B8 Mn1 W1 [P2/m, No. 10], in the unit cell of CrMnB8
functional: LDA
magnetic moment per atom: 0.04 μ_B/atom